Computed values

[rev-vdW-DF2//r2SCAN+rVV10] hydroxylated monoclinic ZrO2(-111), with 2.3 terminal OH, 2.3 bridging OH and 2.3 H2O per nm², reaction O-H* + Si2Cl6 → O-Si(SiCl3)Cl2* + HCl (first ligand exchange; SiCl3 = trichlorosilyl), 1.33 nm² cell (remark: r2SCAN+rVV10 missed its lab check on barriers; a higher saddle may lie on the way; other bonds change too; the saddle covers only a later part of the step): activation barrier from the start of the path = 0.28 eV, saddle-point energy relative to the reactant asymptote = -1.07 eV, overall energy barrier including desorption (largest rise from any state to a subsequent one) = 0.72 eV